{"compound": "ordered In0.75Al0.25As", "space_group": "P-43m", "system": "Hf_Al, alloy with ordered site occupancies", "method": "r2SCAN+rVV10", "Bader charge of the Hf atom (defect charge +1) [e]": 1.85}